Computed values

Compound, System, Functional, Remark, Reaction energy of ligand uptake [eV]
glassy HfF4, "reaction Hf(NMe2)2* + F* + HNMe2(g) → Hf(NMe2)3* + HF(g) at a top Hf atom (originally bonded to 6 F), 1.39 nm² cell", r²SCAN+rVV10, not checked against measurements; a state may be metastable; one site of one small amorphous model, 1.06
F-terminated α-Al2O3(0001) (10.2 F/nm²), "reaction Al* + F* + CH3OH(g) → Al(OCH3)* + HF(g) at a top Al atom (originally bonded to 3 F and 3 O), in a rebuilt form of the surface, 1.37 nm² cell", ωB97M-V//r²SCAN+rVV10, "not checked against measurements; the surface has many rebuilt forms, and lower ones may exist", -0.58
SnF4 (001) surface, "reaction SnBr* + F* + SiBr4(g) → SnBr2* + SiFBr3(g) at a top Sn atom (originally bonded to 6 F), 1.65 nm² cell", rev-vdW-DF2//r²SCAN+rVV10, not checked against measurements; a state may be metastable, 0.00
alpha-AlF3(11-20), "reaction AlBr* + F* + HBr(g) → AlBr2* + HF(g) at a top Al atom (originally bonded to 5 F), 1.39 nm² cell", RPBE//r²SCAN+rVV10, not checked against measurements; a state may be metastable, 1.05
FeF3(01-12) (5-fold-coordinated site), "reaction Fe(CH3)* + F* + Al(CH3)3(g) → Fe(CH3)2* + AlF(CH3)2(g) at a top Fe atom (originally bonded to 5 F), 1.33 nm² cell", HSE06-D3(BJ)//r²SCAN+rVV10, not checked against measurements; a state may be metastable; its electronic state is in doubt, 0.16
HfF4(100) with one added HfF4 unit, "reaction Hf(OCH3)2* + F* + CH3OH(g) → Hf(OCH3)3* + HF(g) at the added Hf atom (originally bonded to 6 F), 1.52 nm² cell", ωB97M-V//r²SCAN+rVV10, not checked against measurements, 0.23
fluorinated rutile SnO2(110) (9.3 F/nm²), "reaction Sn* + NH3(g) → Sn(NH3)* at a top Sn atom (originally bonded to 5 O and 1 F), 1.29 nm² cell", RPBE//r²SCAN+rVV10, not checked against measurements; a state may be metastable; sensitive to the slab's thickness, -0.23
SrF2 (111) surface, "reaction Sr(NH2)* + F* + NH3(g) → Sr(NH2)2* + HF(g) at a top Sr atom (originally bonded to 7 F), 1.29 nm² cell", HSE06-D3(BJ)//r²SCAN+rVV10, not checked against measurements, 1.91
ZnF2 (110) surface, "reaction Zn(OiPr)* + F* + iPrOH(g) → Zn(OiPr)2* + HF(g) at a top Zn atom (originally bonded to 5 F), 1.65 nm² cell", rev-vdW-DF2//r²SCAN+rVV10, not checked against measurements; a state may be metastable, 0.45
glassy HfOF2, "reaction Hf(C2H5)* + F* + C2H6(g) → Hf(C2H5)2* + HF(g) at a top Hf atom (originally bonded to 6 F), 1.39 nm² cell", rev-vdW-DF2//r²SCAN+rVV10, not checked against measurements; a state may be metastable; one site of one small amorphous model, 2.30
bare monoclinic ZrO2(-111), "reaction Zr(tfac)2* + Htfac(g) → Zr(tfac)3* + H* (on O) (tfac = trifluoroacetylacetonate) at a top Zr atom (originally bonded to 6 O), 1.33 nm² cell", RPBE//r²SCAN+rVV10, not checked against measurements; a state may be metastable; crowded by its periodic images; the last uptake includes an O atom's return to its site, 0.98
bare β-Ga2O3(010), "reaction Ga* + Hacnac(g) → Ga(acnac)* + H* (on O) (acnac = 4-iminopent-2-en-2-olate) at a top Ga atom (originally bonded to 3 O), 1.37 nm² cell", rev-vdW-DF2//r²SCAN+rVV10, "not checked against measurements; the surface is metastable, as it has a lower form", -3.43
MgF2(110), "reaction Mg* + F* + Htfac(g) → Mg(tfac)* + HF(g) (tfac = trifluoroacetylacetonate) at a top Mg atom (originally bonded to 5 F), 1.58 nm² cell", RPBE//r²SCAN+rVV10, not checked against measurements, 0.43
CuCl2 (001) surface, "reaction Cu* + PF3(g) → Cu(PF3)* at a top Cu atom (originally bonded to 4 Cl), 1.67 nm² cell", r²SCAN+rVV10, not checked against measurements; a lower magnetic state may exist; a state may be metastable, 0.34
bare hexagonal La2O3(0001), "reaction LaCl3(py)* + pyridine(g) → LaCl3(py)2* (py = pyridine) at a top La atom (originally bonded to 6 O), 1.20 nm² cell", r²SCAN+rVV10, not checked against measurements; a state may be metastable, -0.22
LaCl3 (10-10) surface, "reaction La* + Cl* + HCOOH(g) → La(HCOO)* + HCl(g) at a top La atom (originally bonded to 8 Cl), 1.96 nm² cell", r²SCAN+rVV10, not checked against measurements, -0.33